compound; space group; case; method; electron work function [eV]
Sc₃PtCu₂; #164; (10-11) face; DFT-r2SCAN; 3.20
W₃Si₄; #139; (110) face; DFT-r2SCAN; 4.42